r2SCAN ΔSCF gives the nearest metal to an H on metal at an O vacancy holding two H (charge 0) in non-crystalline In–Ga–Zn oxide with [In]:[Ga]:[Zn] = 1:1:2 (remark: not checked against measurements; a learned potential made the glass; some sites include a lasting rearrangement of the glass) a core-level Zn 2p binding-energy shift (relative to its element's mean in the defect-free film, highest of 7 sites where that is Zn) of 0.48 eV and a scatter (1σ) of the core-level Zn 2p binding-energy shift (over 7 sites where that is Zn) of 0.35 eV. harmonic transition-state theory on RPBE//rev-vdW-DF2 gives the surface reaction AlH(CH₃)₂_ad → Al(CH₃)₂_ad + H_ad on Al-terminated Al₃Ta(110) in the presence of 5.7 coadsorbed I per nm² (1.4 nm² cell) (remark: an adsorbed state may be short-lived) a log10 of the forward rate constant in s⁻¹ (200 °C) of 7.1, a log10 of the forward rate constant in s⁻¹ (300 °C) of 8.0, a log10 of the forward rate constant in s⁻¹ (400 °C) of 8.6 and a log10 of the backward rate constant in s⁻¹ (300 °C, per site at unit coverages) of -0.4. HSE06 on r2SCAN geometries gives an O atom (bonded to 1 Ga and 2 Zn; 2.71 Å from the defect) at an O vacancy holding one H (charge -1; as H on metal; the missing O was bonded to 4 Zn; nearest metals Zn at 1.8 Å, Zn at 1.8 Å, Zn at 2.0 Å, Zn at 2.2 Å and Ga at 3.1 Å) in amorphous Ga-Zn oxide (Ga:Zn = 1:2) (remark: such values missed their lab check; a learned potential made the glass; it may ionize in a larger cell; metals trap two of the electrons, and in HSE06 such forms are almost never as stable as charge +1; the sign means little, as η is near 1) a quadrupole coupling C_Q of ¹⁷O of 4.92 MHz. optB86b-vdW gives a bilayer of GaSe-type Ga2SSe (S-Ga-Ga-Se from the bottom) in AbbA AbbA stacking (sites lettered from the bottom, anions in capitals) (remark: not checked against measurements) an electrostatic potential step (vacuum above minus below) of 531.4 mV.